Computed values

Within r2SCAN, V_O near the a-HfO2/a-InGaZn4O7 interface (distance from interface 1 into the amorphous InGaZn4O7: 6.7 Å) (remark: one site in one model; shallow levels aren't counted; a lower structure may be missing) is found to have a lowest-formation-energy charge state across the whole amorphous InGaZn4O7 band gap of 2 e. Within r²SCAN + a Boltzmann size-effect model, tetragonal CaRh2Ge2 (I4/mmm) (J ∥ [1-10] on (111), single crystal, Fuchs-Sondheimer-type diffuse surfaces with p = 0) (remark: not checked against measurements; its bulk resistivity comes from a calculation that missed its lab check) is found to have a line resistivity at 295 K (5 nm CD, aspect ratio 1) of 63.6 μΩ·cm, a line resistivity at 295 K (10 nm CD, aspect ratio 1) of 40.1 μΩ·cm and a line resistivity at 295 K (20 nm CD, aspect ratio 1) of 28.0 μΩ·cm. The reaction SiH2Cl* + H* → SiH2* + HCl(g) (elimination from an adsorbed fragment; the group's Cl leaves with the other site's H) at two bonded surface atoms (Ge-SiH2Cl and Ge-H) on H-terminated Ge(110) except at the reaction site (1.36 nm² supercell) was studied in transition-state theory on RPBE//r²SCAN+rVV10 (remark: not checked against measurements; the products lie above the transition state), where its log10 of the rate constant in s⁻¹ at 300 °C equals -3.9, its log10 of the rate constant in s⁻¹ at 400 °C equals -1.5 and its log10 of the rate constant in s⁻¹ at 500 °C equals 0.4. the asymmetric 22.6° grain boundary (13 -11 3)/(7 13 -9) (Σ13) in fcc Cu was studied in r2SCAN, where its radius of the largest empty sphere, measured to the nearest nucleus equals 1.98 Å.